Computed values

Compound	Case	Functional	Remark	Result
graphite(0001) surface	one impact of a neutral 14 eV Ar atom, incident at 60° from the normal, on a line that passes 1.38 Å from C at the top and 1.31 Å from C at the top, slab at 0 K, depths below the host's highest atom, negative above it	r2SCAN molecular dynamics	one trajectory, not a mean	kinetic energy of the projectile (at 1.3 fs) 14.03 eV; kinetic energy of the projectile (at 9.2 fs) 13.99 eV; kinetic energy of the projectile (at 17.1 fs) 13.80 eV; kinetic energy of the projectile (at 25.1 fs) 13.24 eV; kinetic energy of the projectile (at 33.4 fs) 12.14 eV; kinetic energy of the projectile (at 42.1 fs) 10.65 eV
fluorinated monoclinic HfO2(-111), with 18.3 F per nm²	one impact of a neutral 25 eV Ar atom, incident along the normal, aimed at a point 0.1 Å from the highest atom, which is F, on a line that passes 0.08 Å from F 1.8 Å above the top and 0.69 Å from Hf at the top, slab at 0 K, at the moment of the greatest force on the projectile	r2SCAN molecular dynamics	the total energy wasn't well conserved; one trajectory, not a mean	kinetic energy of the projectile 7.26 eV
clean W(100)	one impact of a neutral 8 eV He atom, incident along the normal, on a line that passes 1.81 Å from W at the top and 1.89 Å from W at the top, slab at 0 K, depths below the host's highest atom, negative above it	r2SCAN molecular dynamics	one trajectory, not a mean	kinetic energy of the projectile (at 0.7 fs) 7.94 eV; kinetic energy of the projectile (at 4 fs) 7.81 eV; kinetic energy of the projectile (at 7.4 fs) 7.49 eV; kinetic energy of the projectile (at 10.8 fs) 6.80 eV; kinetic energy of the projectile (at 14.6 fs) 5.28 eV; kinetic energy of the projectile (at 19.1 fs) 3.21 eV
clean Pt(111)	one impact of a neutral 6.8 eV Xe atom, incident at 30° from the normal, on a line that passes 1.91 Å from Pt at the top and 0.58 Å from Pt at the top, slab at 0 K, depths below the host's highest atom, negative above it	r2SCAN molecular dynamics	one trajectory, not a mean	kinetic energy of the projectile (at 161.7 fs) 2.14 eV; kinetic energy of the projectile (at 197.7 fs) 2.36 eV; kinetic energy of the projectile (at 233.7 fs) 2.35 eV; kinetic energy of the projectile (at 269.7 fs) 2.31 eV; kinetic energy of the projectile (at 305.7 fs) 2.27 eV
(100) surface of silicon, initially bare with p(2×2) buckled dimers, after addition of 13.5 fluorine atoms per square nanometer	one impact of a neutral 50 eV Ar atom, incident at 75° from the normal, on a line that passes 1.42 Å from F 0.9 Å above the top and 1.69 Å from F 0.3 Å above the top, slab at 0 K, depths below the host's highest atom, negative above it	r2SCAN molecular dynamics	one trajectory, not a mean	kinetic energy of the projectile (at 26 fs) 49.27 eV; kinetic energy of the projectile (at 30.2 fs) 49.45 eV; kinetic energy of the projectile (at 40.5 fs) 44.69 eV; kinetic energy of the projectile (at 56.5 fs) 44.86 eV; kinetic energy of the projectile (at 87.4 fs) 44.71 eV; kinetic energy of the projectile (at 118.2 fs) 45.11 eV